{"compound": "Sr2In3Sn", "space_group": "Cm", "method": "r²SCAN", "ΔEf [eV/atom]": -0.58}
{"compound": "tetragonal TiCoIrSn", "space_group": "I-4m2", "method": "r2SCAN+rVV10", "remark": "doubtful: the average over energy may be far from the value at the Fermi level itself, and can even change the other way", "density of electronic states g(E) within roughly 0.2 eV on either side of the Fermi level [states/eV per atom]": 0.402, "Fermi velocity averaged over the Fermi surface [10⁵ m/s]": 2.077}